Pd3CoPtNi5 (Pm), +3% biaxial strain in the (001) plane by DFT-r2SCAN → mean density of states in a window of roughly ±0.2 eV centred on E_F 0.960 states/eV per atom, spin polarization near the Fermi level -69.88 %, max. atomic spin moment m_s 2.017 μB
1T-tantalum(IV) telluride (P3̄m1) by DFT (LDA) → mean density of states in a window of roughly ±0.2 eV centred on E_F 0.576 states/eV per atom, avg. Fermi velocity v_F 5.401 10⁵ m/s
PtCoNi₄ (Pmmm), at the lattice parameters of MnCoNi₄ by DFT-PBEsol → mean density of states in a window of roughly ±0.2 eV centred on E_F 1.168 states/eV per atom, spin polarization near the Fermi level -65.86 %, max. atomic spin moment m_s 1.719 μB
Sc2Cu2Ga (P4/mbm), +2.4% uniaxial strain along [110] by DFT-PBEsol (remark: doubtful) → mean density of states in a window of roughly ±0.2 eV centred on E_F 0.710 states/eV per atom, strain energy E_s 2.825 meV atom⁻¹